the gas-phase dissociative electron attachment e⁻ + IrCp(NCMe) → IrCp⁻ + MeCN, NCMe: acetonitrile by PBE0-D3(BJ)//ωB97X-D3(BJ) (remark: not checked against measurements) -> thermodynamic threshold energy at 0 K 2.04 eV
gas-phase dissociative electron attachment e⁻ + Sb(tBu)Cl2 → Sb(tBu)Cl⁻ + Cl by PBE0-D3(BJ)//ωB97X-D3(BJ) (remark: not checked against measurements) -> thermodynamic threshold energy at 0 K 2.08 eV
the gas-phase ion-pair formation e⁻ + SeCl(OSiMe3) → SeCl⁻ + OSiMe3⁺ (rearranged) + e⁻ by r²SCAN-D4//ωB97X-D3(BJ) (remark: not checked against measurements) -> thermodynamic threshold energy at 0 K 6.51 eV
gas-phase dissociative ionization e⁻ + TiCl3(dmp) → TiCl2(dmp)⁺ + Cl + 2 e⁻, dmp: 3-dimethylaminopropyl by r²SCAN-D4//ωB97X-D3(BJ) (remark: not checked against measurements) -> thermodynamic threshold energy at 0 K 10.14 eV
gas-phase dissociative electron attachment e⁻ + SiMe3(hfac) → SiMe3 + hfac⁻, hfac: hexafluoroacetylacetonato by r²SCAN-D4//ωB97X-D3(BJ) (remark: not checked against measurements) -> thermodynamic threshold energy at 0 K 0.34 eV
gas-phase dissociative ionization e⁻ + Cr(CO)4(PMe3) → Cr(CO)3(PMe3)⁺ + CO + 2 e⁻ by B2GP-PLYP-D3(BJ)//ωB97X-D3(BJ) (remark: not checked against measurements; a ground state's spin is unsure) -> thermodynamic threshold energy at 0 K 9.12 eV
gas-phase dissociative ionization e⁻ + Sc(NH2)(OEt)2 → Sc(NH2)(OEt) + OEt⁺ (rearranged) + 2 e⁻ by PBE0-D3(BJ)//ωB97X-D3(BJ) (remark: not checked against measurements) -> thermodynamic threshold energy at 0 K 11.18 eV
the gas-phase dissociative ionization e⁻ + Sc(NMe2)2(OH) → Sc(NMe2)(OH)⁺ + NMe2 + 2 e⁻ by r²SCAN-D4//ωB97X-D3(BJ) (remark: not checked against measurements) -> thermodynamic threshold energy at 0 K 8.97 eV